A Gd_Sc center in monoclinic ScAl7N8 (space group Cm, monoclinic) (ordered alloy) was studied in HSE06 hybrid DFT, where its emission linewidth at 300 K for electron capture by the +1 charge state equals 0.59 eV.
Within DD-RSH-CAM, a Ge_Zn center in cubic MgZn3Se4 (space group P-43m, cubic) (ordered alloy) (remark: a charge may not be stable) is found to have an emission linewidth at 300 K for electron capture by the +2 charge state of 0.46 eV.
A Fe_i center in cubic InAl3As4 (space group P-43m, cubic) (ordered alloy) was studied in DD-RSH-CAM (remark: a lower state may be missing; this method missed its lab check on levels), where its emission FWHM at 300 K for hole capture in charge state +1 equals 0.34 eV.
A Zr_Ga center in cubic GaAl3P4 (space group P-43m, cubic) (ordered alloy) was studied in DD-RSH-CAM (remark: this method missed its lab check on levels), where its emission FWHM at 300 K for hole capture in charge state 0 equals 0.22 eV.
Within DD-RSH-CAM, a Ti_i center in cubic MgZn7Se8 (space group F-43m, cubic) (ordered alloy) (remark: a lower state may be missing; this method missed its lab check on levels) is found to have an emission FWHM at 300 K for hole capture in charge state +1 of 0.30 eV.
Within HSE06 hybrid DFT, B on Al's site in GaAl7N8 (space group Cm) (an ordered alloy, on the 4b site with 4 N neighbours at a mean 1.89 Å) is found to have an emission linewidth at 300 K for electron capture by the +1 charge state of 0.74 eV.
Within HSE06 hybrid DFT, dysprosium-site cobalt in dysprosium oxide (space group Ia$\bar{3}$, #206) (8a site, CN = 6 (O), d$_{avg}$ = 2.28 Å) (remark: this method missed its lab check on levels) is found to have an emission linewidth at 300 K for electron capture by the 0 charge state of 0.69 eV.
A Sc_Zn center in cubic ZnTe (space group F-43m, cubic) was studied in HSE06 hybrid DFT (remark: this method missed its lab check on levels), where its emission FWHM at 300 K for hole capture in charge state 0 equals 0.22 eV.
Within DD-RSH-CAM, a Pb_Al center in cubic InAl3P4 (space group P-43m, cubic) (ordered alloy) (remark: this method missed its lab check on levels) is found to have an emission FWHM at 300 K for hole capture in charge state 0 of 0.31 eV.
Within HSE06 hybrid DFT, Nb on Y's site in YAl3N4 (space group Cm) (an ordered alloy) is found to have an emission FWHM at 300 K for hole capture in charge state +1 of 0.61 eV.
An Y_Al center in rhombohedral perovskite LaAlO3 was studied in HSE06 hybrid DFT, where its emission linewidth at 300 K for electron capture by the +1 charge state equals 0.74 eV.
C on Al's site in Al2SbAs (space group P-4m2) (an ordered alloy) was studied in HSE06 hybrid DFT (remark: this method missed its lab check on levels), where its emission FWHM at 300 K for hole capture in charge state 0 equals 0.23 eV.
Substitutional vanadium on the cadmium site in hawleyite (CdS) was studied in HSE06 hybrid DFT (remark: this method missed its lab check on levels), where its emission FWHM at 300 K for hole capture in charge state 0 equals 0.42 eV.
A Ru_Ga center in cubic Ga3AlP4 (space group P-43m, cubic) (ordered alloy) was studied in HSE06 hybrid DFT, where its emission linewidth at 300 K for electron capture by the +1 charge state equals 0.26 eV.